Simulation summary

ordered Sn0.5Ge0.5Se [P2_1/c, no. 14], freestanding sheet, 1L
functional: r2SCAN+rVV10
ionization energy: 4.79 eV

CaGe2O8Sr3 [Amm2, no. 38]
functional: MACE-MPA-0 (machine-learned potential)
transverse speed of sound in a polycrystal: 3.548 km/s
elastic Debye temperature: 498.3 K